Computed values

1. RhGe on top of GaAs(100): r2SCAN meta-GGA interfacial energy γ 1.07 J m⁻²